Computed values

cerussite (PbCO3), nitrogen on the oxygen site (N_{O}), site 4c at 0.1 0.25 0.59, in the growth that favours it most by r2SCAN with HSE06 band edges -> defect formation energy E^f for a mid-gap Fermi level 2.24 eV
rock salt SrS in Fm-3m, phosphorus on the sulfur site (P_{S}) by r2SCAN+rVV10 with HSE06 band edges -> ZPL energy for electron capture by the 0 charge state 1.83 eV, lattice relaxation energy for electron capture by the 0 charge state 0.48 eV, ⟨ħω⟩ (e⁻ capture, initial q = 0) 25 meV, lower limit on the Huang–Rhys factor for electron capture by a center of charge 0 19.6, classical electron capture barrier ΔEb (initial charge 0) 0.94 eV, vertical emission energy for radiative electron capture by the 0 state 1.35 eV
Cs2Te2 in Pbam, arsenic on the tellurium site (As_{Te}) by DD-RSH-CAM -> (+/0) CTL above the VBM 0.40 eV, (+/0) CTL below the CBM 2.01 eV, (0/-) CTL above the VBM 1.26 eV, (0/-) CTL below the CBM 1.16 eV
zinc blende GaAs, interstitial antimony diffusion, charge state +1 by r²SCAN -> 3D migration barrier 0.89 eV
2H-WSe2 in P63/mmc, chromium on the tungsten site (Cr_{W}), in the growth that favours it most by r2SCAN+rVV10 with HSE06 band edges -> defect formation energy E^f for a mid-gap Fermi level 0.87 eV
BaMg2(PO4)2(0001) slab in R-3, top layer half a plane of Ba, then O, from the bulk band edges by r²SCAN -> electron affinity χ -1.06 eV
Ba6Au2Zn in Fmmm by r2SCAN+rVV10 -> formation energy per atom -0.40 eV/atom
Bi3TaO7 in P-1, O vacancy, site 2i at 0.47 0.38 0.69 by HSE06 (remark: further charges may be stable) -> (2+/0) CTL above the VBM 2.28 eV, (2+/0) CTL below the CBM 1.45 eV, (0/2-) CTL above the VBM 2.81 eV, (0/2-) CTL below the CBM 0.92 eV
triclinic WO3(100) slab, top layer half a plane of O, then O and W by r²SCAN -> E_surf 0.84 J m-2
CaSe2O5 in Pbca, carbon on the oxygen site (C_{O}), site 8c at 0.21 0.21 0.01 by HSE06 (remark: further charges may be stable) -> (0/-) CTL above the VBM 2.92 eV, (0/-) CTL below the CBM 1.98 eV, (-/2-) CTL above the VBM 3.32 eV, (-/2-) CTL below the CBM 1.58 eV
BiScTe3 in R3m, tellurium antisite on the bismuth site (Te_{Bi}), in the growth that favours it most by r2SCAN+rVV10 with HSE06 band edges (remark: further charges may be stable) -> defect formation energy E^f for a mid-gap Fermi level 0.68 eV
LiRuF6(01-12) slab in R-3, top layer F, then 2 F by r²SCAN -> local magnetic moment of the topmost Ru atoms 1.57 Bohr magnetons
La2Zn2O5 in Pnma by r2SCAN with HSE06 band edges -> p-type pinning energy E_pin(p) − E_VBM 0.04 eV, n-type doping limit (E_CBM − EF) 1.10 eV
YCuOSe(101) slab in P4/nmm, top layer Se, then CuO, from the bulk band edges by r²SCAN -> ionisation energy 4.97 eV
alpha-BeO, fluorine on the oxygen site complexed with lithium on the beryllium site (F_{O}–Li_{Be}) by r²SCAN -> E_bind for (F_{O}–Li_{Be})[+] formed from F_{O}[+] + Li_{Be}[0] (isolated defects minus complex) 0.68 eV, E_bind for (F_{O}–Li_{Be})[0] formed from F_{O}[+] + Li_{Be}[-] (isolated defects minus complex) 1.24 eV, E_bind for (F_{O}–Li_{Be})[2-] formed from F_{O}[-] + Li_{Be}[-] (isolated defects minus complex) -0.23 eV
TlCu4S3 in P4/mmm, (102) surface, ending in Cu over Cu and S by r²SCAN -> outward displacement of the outermost Cu atoms relative to the slab centre -0.78 Å
SnVO(PO4) in P-1, (001)-oriented surface, top layer SnO, then O by r2SCAN+U -> E_surf 0.67 J m-2
cubic Mg2Ge, magnesium vacancy (V_{Mg}), in the growth that favours it most by r2SCAN with HSE06 band edges -> defect formation energy at the valence band maximum (q = 0) 1.69 eV, defect formation energy at the valence band maximum (q = -1) 1.71 eV, defect formation energy at the valence band maximum (q = -2) 1.80 eV
Mg2SiSe4 in Pnma, lithium on the magnesium site (Li_{Mg}), site 4c at 0.23 0.25 0.49 by r2SCAN with HSE06 band edges (remark: further charges may be stable) -> ZPL energy for electron capture by the 0 charge state 2.65 eV, lattice relaxation energy for electron capture by the 0 charge state 0.50 eV, ⟨ħω⟩ (e⁻ capture, initial q = 0) 31 meV, lower limit on the Huang–Rhys factor for electron capture by a center of charge 0 16.2, classical electron capture barrier ΔEb (initial charge 0) 2.31 eV, vertical emission energy for radiative electron capture by the 0 state 2.15 eV
In0.75Gd1.25O3 in Ia-3, random alloy by r²SCAN -> mixing energy 45.8 meV per atom, regular solution parameter Ω 0.489 eV per shared site, theoretical density 7.44 g/cm³, excess volume over the linear Vegard interpolation between end members 0.3 %
SrWO4 in P4/nbm, Nb on W's site by DD-RSH-CAM -> (+/-) CTL above the VBM 3.01 eV, (+/-) CTL below the CBM 4.12 eV
La2AgP2O in C2/m, (010) surface, ending in La2AgP2O over La2AgP2O, from the bulk band edges by HSE06 -> ionisation energy 3.55 eV
LuTiO3 perovskite(100) slab, top layer 2 O, then Lu by r2SCAN+U -> empty surface state depth below EC 0.26 eV, azimuthally averaged tensile surface stress 1.2 N/m
Ba2TiO4 in P21/c, barium vacancy diffusion, ion charge: 2, path: the easiest by r2SCAN on a learned potential's paths -> activation energy for migration 1.62 eV